* hexagonal Nb₃VS₈ [P-6m2]: r²SCAN+rVV10 ΔH_f -1.2 eV atom⁻¹
* orthorhombic HfZrV₆Ge₄ [Amm2], -1.2% biaxial strain in the (001) plane: r²SCAN lattice parameter along the a axis 5.062 Å, lattice parameter b 5.057 Å, length of lattice vector c 14.18 Å, calculated density 7.922 g/cc, mean nearest-neighbour distance 2.572 Å, minimum first-shell distance around V 2.524 Å
* tetragonal CoPtO₄ [I4₁md], no spin: rMS-RPBEl electronic density of states near the Fermi level (within about 0.4 eV) 0.584 states/eV per atom
* monoclinic In₂PbCl₂Br₂ [C2/m], +2.4% biaxial strain in the (001) plane, other dimensions held: DD-r²SCANH theoretical E_g 3.1 eV